First-principles data

At the PET-MAD-S 1.6 (machine-learned potential) level, CsRbCd2P2 (P4mm) shows a volume of 28.8 Å³ per atom. At the r2SCAN+D3(BJ) level, NbWSe₃Te (P3m1) shows a volume of 22.5 Å³ per atom.